DFT results

Within DFT-r2SCAN, In in I4/mmm (body-centred tetragonal structure, in shear on (011) along [1-11], other stresses relaxed) (remark: in r2SCAN the structure is unstable, or nearly so, even before it's strained) is found to have a small-strain shear modulus of 4.7 GPa.

TiO2 in I4_1/amd (anatase, shear system (001)[010], all other stress components zero) was studied in DFT-r2SCAN, where its small-strain shear modulus equals 51 GPa.